First-principles data

r²SCAN gives model 2 of the a-SiO2/a-InGaZnO4 interface with a nearby O vacancy and added N (1.7 Å into the a-SiO2 from interface 1) (remark: one site in one model; one charge is only metastable; the same calculation in HSE06 missed its lab check) a thermodynamic transition level ε(0/-1) relative to the valence band maximum of amorphous InGaZnO4 of 1.65 eV.